First-principles data

| formula | space group | case | method | remark | surface energy [J/m²] |
|---|---|---|---|---|---|
| Cr3Si4 | I4/mmm | (110) surface, 8.5 Å film | LDA | doubtful: it includes the strain energy of another functional's geometry | 2.16 |
| HfV₃C₄(11-20) surface | R-3m | 7.5 Å film | vdW-DF3-opt1 | doubtful: it includes the strain energy of another functional's geometry | 3.34 |
| Ba₂NiN₂(001) surface | I4/mmm | 12.6 Å film | BEEF-vdW | doubtful: it includes the strain energy of another functional's geometry | 0.52 |
| Ba₆CaMg(100) surface | I4/mmm | 9.5 Å film | HSE06 | doubtful: it includes the strain energy of another functional's geometry | 0.32 |
| Zr8Au | I4/mmm | (100) surface, 19.1 Å film | PBEsol | - | 1.90 |
| HfV₂P(100) surface | Cmcm | 5.0 Å film | HSE06 | doubtful: it includes the strain energy of another functional's geometry | 2.86 |
| ZrMoN(100) surface | P4/nmm | 6.4 Å film | HSE06 | doubtful: it includes the strain energy of another functional's geometry | 3.19 |
| LaRh₄Ge₂(001) surface | P4₂/mnm | 9.7 Å film | PBEsol | - | 2.04 |
| Lu₂Au₂Sn(101) surface | P4₂/mnm | 10.5 Å film | PBEsol | doubtful: this method may have relaxed the cell to another structure than the given one | 1.20 |
| NaAgF₂(010) surface | R-3m | 9.8 Å film | r2SCAN | - | 0.34 |
| TiPdNiGa(110) surface | F-43m | 6.4 Å film | PBEsol | - | 1.69 |
| Y2Pt2Sn | P4/mbm | (100) surface, 11.4 Å film | MACE-MPA-0 (machine-learned potential) | - | 1.25 |
| Hf₆GeAs₂(10-10) surface | P-62m | 18.7 Å film | HSE06 | doubtful: it includes the strain energy of another functional's geometry | 1.71 |
| Ta₈Pt(100) surface | I4/mmm | 14.4 Å film | r²SCAN+SOC | doubtful: it includes the strain energy of another functional's geometry | 3.34 |
| Mn2Ni4Zn3 | C2/m | (001) surface, 7.4 Å film | AM05 | doubtful: it includes the strain energy of another functional's geometry | 2.27 |
| Ni₃Cu₇(010) surface | C2/m | 3.5 Å film | r2SCAN | - | 2.02 |
| Ag₈Cu(100) surface | C2/m | 8.7 Å film | r2SCAN | - | 1.07 |
| Nb₂W₂Mo(010) surface | Fmm2 | 4.5 Å film | BEEF-vdW | doubtful: it includes the strain energy of another functional's geometry | 2.83 |
| CdTe(010) surface | Pbca | 4.6 Å film | HISS+SOC | doubtful: it includes the strain energy of another functional's geometry | 0.16 |
| Mg₄NbPd₅(110) surface | P4/mmm | 8.3 Å film | HSEsol | doubtful: it includes the strain energy of another functional's geometry | 1.47 |
| CaPtSi(010) surface | Pnma | 6.5 Å film | r²SCAN+SOC | doubtful: it includes the strain energy of another functional's geometry | 1.12 |
| ZrNiSi₂(100) surface | Cmcm | 9.2 Å film | HSE06 | doubtful: it includes the strain energy of another functional's geometry | 1.92 |
| ZrAuIn | P63mc | (11-20) surface, 6.9 Å film | TM | doubtful: it includes the strain energy of another functional's geometry | 1.81 |
| CrPd₃Cu₃(0001) surface | P6₃/m | 4.4 Å film | r2SCAN | not the ground state | 1.46 |